{"compound": "Hf4NbCN4", "space_group": "R3m, rhombohedral", "system": "neutral vacancy on the Hf sublattice (site 4 of 4), 30-atom supercell", "method": "r2SCAN", "D(E) averaged from about 0.4 eV below to about 0.4 eV above EF [states/eV per atom]": 0.262}
{"compound": "Au5Al", "space_group": "P-62m, hexagonal", "method": "r2SCAN", "D(E) averaged from about 0.4 eV below to about 0.4 eV above EF [states/eV per atom]": 0.284}
{"compound": "Mg7TiH16", "space_group": "Fm-3m, cubic", "system": "neutral native Ti interstitial, 24-atom supercell", "method": "PBEsol", "D(E) averaged from about 0.4 eV below to about 0.4 eV above EF [states/eV per atom]": 0.152, "net spin magnetic moment per cell [μB]": 0.000, "largest atomic spin magnetic moment [μB]": 0.000}
{"compound": "Ti2Ag", "space_group": "I4/mmm", "method": "r2SCAN+SOC", "D(E) averaged from about 0.4 eV below to about 0.4 eV above EF [states/eV per atom]": 0.734}
{"compound": "Ta5Se8", "space_group": "C2/m, monoclinic", "system": "S-on-Se substitution (site 1 of 3), sublattice concentration 1/16", "method": "PBEsol", "D(E) averaged from about 0.4 eV below to about 0.4 eV above EF [states/eV per atom]": 0.562}
{"compound": "La2PdNi3As4", "space_group": "P-4m2", "system": "neutral La vacancy, 30-atom cell", "method": "r2SCAN+rVV10", "D(E) averaged from about 0.4 eV below to about 0.4 eV above EF [states/eV per atom]": 0.551}
{"compound": "CuCo2Te4", "space_group": "I41/amd, tetragonal", "system": "neutral native Cu interstitial, 28-atom supercell", "method": "HISS", "D(E) averaged from about 0.4 eV below to about 0.4 eV above EF [states/eV per atom]": 0.200}
{"compound": "Sr2Ti2O5", "space_group": "P4/mmm, tetragonal", "system": "neutral native Sr interstitial, 36-atom supercell", "method": "BEEF-vdW", "D(E) averaged from about 0.4 eV below to about 0.4 eV above EF [states/eV per atom]": 0.374}
{"compound": "Ta6W5Al", "space_group": "C2/m, monoclinic", "method": "r2SCAN+SOC", "D(E) averaged from about 0.4 eV below to about 0.4 eV above EF [states/eV per atom]": 0.665}
{"compound": "Sr2CaAu2", "space_group": "P4/mbm, tetragonal", "system": "Ta-on-Ca substitution, sublattice concentration 1/6", "method": "vdW-DF3-opt2", "D(E) averaged from about 0.4 eV below to about 0.4 eV above EF [states/eV per atom]": 0.674}
{"compound": "Ge10Si5C", "space_group": "P1, triclinic", "system": "neutral vacancy on the Ge sublattice (site 4 of 10), 32-atom supercell", "method": "GFN1-xTB (tight binding)", "D(E) averaged from about 0.4 eV below to about 0.4 eV above EF [states/eV per atom]": 0.339}
{"compound": "ScRh6As4", "space_group": "P-6m2, hexagonal", "system": "neutral vacancy on the Rh sublattice (11-fold site), 33-atom supercell", "method": "HSE06", "D(E) averaged from about 0.4 eV below to about 0.4 eV above EF [states/eV per atom]": 0.382}
{"compound": "Hf3Rh2Al3", "space_group": "P-62m, hexagonal", "system": "neutral Rh-on-Hf antisite, 24-atom supercell", "method": "PBEsol", "D(E) averaged from about 0.4 eV below to about 0.4 eV above EF [states/eV per atom]": 0.540}
{"compound": "Mg3Sc4Rh", "space_group": "P4/mmm, tetragonal", "system": "neutral vacancy on the Sc sublattice (13-fold site), 32-atom supercell", "method": "MS0", "D(E) averaged from about 0.4 eV below to about 0.4 eV above EF [states/eV per atom]": 0.827}
{"compound": "Co2Sn13", "space_group": "P-1", "method": "PBEsol", "D(E) averaged from about 0.4 eV below to about 0.4 eV above EF [states/eV per atom]": 0.443}
{"compound": "CaIrSn", "space_group": "P31m, trigonal", "system": "neutral vacancy on the Sn sublattice, 27-atom supercell", "method": "AM05", "D(E) averaged from about 0.4 eV below to about 0.4 eV above EF [states/eV per atom]": 0.475}
{"compound": "Ca2Au8Sn", "space_group": "P-1", "method": "PBEsol", "D(E) averaged from about 0.4 eV below to about 0.4 eV above EF [states/eV per atom]": 0.337}
{"compound": "TiPd2", "space_group": "I4/mmm, tetragonal", "method": "PBEsol", "D(E) averaged from about 0.4 eV below to about 0.4 eV above EF [states/eV per atom]": 0.648}
{"compound": "Y5Bi4Te", "space_group": "I4/m, tetragonal", "method": "r2SCAN", "remark": "doubtful", "D(E) averaged from about 0.4 eV below to about 0.4 eV above EF [states/eV per atom]": 0.286}
{"compound": "La3TiPd12", "space_group": "P4/mmm, tetragonal", "system": "neutral vacancy on the Pd sublattice (site 3 of 5), 32-atom supercell", "method": "r2SCAN", "D(E) averaged from about 0.4 eV below to about 0.4 eV above EF [states/eV per atom]": 0.272}
{"compound": "SrMoF6", "space_group": "Fm-3m", "method": "TM", "remark": "doubtful: the average over energy may be far from the value at the Fermi level itself, and can even change the other way", "D(E) averaged from about 0.4 eV below to about 0.4 eV above EF [states/eV per atom]": 0.517}
{"compound": "Mg2La3Ag", "space_group": "P4/mmm, tetragonal", "system": "Zn-on-Ag substitution, sublattice concentration 1/4", "method": "PBEsol", "D(E) averaged from about 0.4 eV below to about 0.4 eV above EF [states/eV per atom]": 1.039}
{"compound": "ScHf2TaC4", "space_group": "P2/m", "system": "neutral Hf vacancy (site 1 of 2), 32-atom cell", "method": "OFR2", "D(E) averaged from about 0.4 eV below to about 0.4 eV above EF [states/eV per atom]": 0.281}
{"compound": "Y3AgIn5", "space_group": "P31m", "system": "neutral In vacancy (12-fold site), 27-atom cell", "method": "vdW-DF", "D(E) averaged from about 0.4 eV below to about 0.4 eV above EF [states/eV per atom]": 0.467}